Calculated properties

At the BEEF-vdW level, the point defect Sn(In) in NaAgIn2Te4 (I-42m, no. 121) (1-in-10 replacement) (remark: doubtful: the k-mesh, or the interpolation on it, may be too coarse) shows a cell spin magnetic moment of 0.248 Bohr magnetons and a maximum atom-resolved spin moment of 0.035 Bohr magnetons.
At the PBEsol level, Sn substituting for Sb in Ra2MgSb2 (Ibam) (1 in 12) (remark: doubtful: it relaxed to a cell whose proportions differ from the given one's by over 8%) shows a cell spin magnetic moment of 1 Bohr magnetons and a maximum atom-resolved spin moment of 0.207 Bohr magnetons.
According to vdW-DF-cx, Ge substituting for P in H6PNO4 (I-42d) (1 in 4) has a cell spin magnetic moment of 1 Bohr magnetons.
According to PBEsol, the point defect V(Sc)^0 (4-fold site) in Sc6RuCo (I4/mmm, no. 139) (32-atom simulation cell) (remark: doubtful) has a cell spin magnetic moment of 2.099 Bohr magnetons.
At the PBEsol level, the point defect V(B)^0 in CrGaB2O6 (R-3, no. 148) (40-atom simulation cell) shows a cell spin magnetic moment of 9.001 Bohr magnetons and a maximum atom-resolved spin moment of 2.747 Bohr magnetons.
According to r2SCAN, a neutral Ba interstitial in Ba6HfO8 (Fm-3m) (30-atom cell) (remark: doubtful: the moment doesn't fit the electron count, so bands are partly filled on this k-mesh) has a cell spin magnetic moment of 1.555 Bohr magnetons and a maximum atom-resolved spin moment of 0.133 Bohr magnetons.
According to PBEsol, As substituting for Te (next to 3 Cd and 1 Mg) in Mg3Cd3S4Te2 (P3m1) (1 in 8) (remark: doubtful: the moment doesn't fit the electron count, so bands are partly filled on this k-mesh) has a cell spin magnetic moment of 0.556 Bohr magnetons and a maximum atom-resolved spin moment of 0.145 Bohr magnetons.
According to SOGGA11, a neutral H vacancy (site 3 of 4) in H8CdCuO4Cl4 (P-1) (36-atom cell) has a cell spin magnetic moment of 1 Bohr magnetons and a maximum atom-resolved spin moment of 0.593 Bohr magnetons.
According to MN15-L, the point defect Al(Mn) in K2MnH6 (Fm-3m, no. 225) (1-in-4 replacement) (remark: doubtful: the run may have ended in a false, metastable or unconverged electronic or spin state) has a cell spin magnetic moment of 8 Bohr magnetons.
According to TASK, Fe substituting for Al in alpha-Al2O3 (R-3c) (1 in 16) has a cell spin magnetic moment of 5.002 Bohr magnetons and a maximum atom-resolved spin moment of 4.239 Bohr magnetons.
At the PBEsol level, the point defect Mg(Sc) in ScGaAlN3 (Cmc21, no. 36) (1-in-4 replacement) (remark: doubtful) shows a cell spin magnetic moment of 0.274 Bohr magnetons and a maximum atom-resolved spin moment of 0.049 Bohr magnetons.
At the r2SCAN+D3(BJ) level, a vanadium-on-Cd substitution in cinnabar-type CdTe (P3121, no. 152) (1-in-12 replacement) shows a cell spin magnetic moment of 3 Bohr magnetons and a maximum atom-resolved spin moment of 2.743 Bohr magnetons.
At the PBEsol level, the point defect V(Cs)^0 in Cs2ZrCl4Br2 (C2/m, no. 12) (36-atom simulation cell) shows a cell spin magnetic moment of 1 Bohr magnetons and a maximum atom-resolved spin moment of 0.081 Bohr magnetons.
According to PBEsol, Pb substituting for Sc in a sheet of ScPS4 (1 in 6) has a cell spin magnetic moment of 0.984 Bohr magnetons and a maximum atom-resolved spin moment of 0.116 Bohr magnetons.
At the TPSS level, the point defect Cd(La) (site 2 of 2) in α-La2W2O9 (1-in-4 replacement) shows a cell spin magnetic moment of 0.999 Bohr magnetons and a maximum atom-resolved spin moment of 0.402 Bohr magnetons.
According to LDA, the point defect V(Na)^0 in NaGaBr4 (Pnma, no. 62) (24-atom simulation cell) (remark: doubtful: the moment doesn't fit the electron count, so bands are partly filled on this k-mesh) has a cell spin magnetic moment of 0.769 Bohr magnetons and a maximum atom-resolved spin moment of 0.101 Bohr magnetons.